Computed values

* vacancy–substitutional complex V_Se–Si_W in a freestanding 2H-WSe2 sheet: HSE (remark: not checked against measurements) formation energy when neutral (from diamond-structure Si, bcc W and solid Se) 5.15 eV
* Ta substituting for W in an isolated 2H-WS2 monolayer biaxially compressed by 2%: r²SCAN+rVV10 (remark: depends on the cell's size; not checked against measurements) neutral formation energy from bcc Ta and bcc W -0.38 eV
* Ru_Te in free-standing monolayer 2H-MoTe2: r²SCAN+rVV10 (remark: not checked against measurements) neutral-state defect formation energy relative to hcp Ru and solid Te 3.69 eV
* Cl_Se/V_Se complex (vacancy on the opposite side of the layer) in free-standing monolayer 2H-MoSe2: r²SCAN+rVV10 (remark: a lower bound, as the guest's own compounds aren't counted; not checked against measurements) defect formation energy in the neutral charge state, Mo-rich limit, Cl2 gas as the Cl reservoir 0.81 eV, defect formation energy in the neutral charge state, Se-rich limit, Cl2 gas as the Cl reservoir 2.85 eV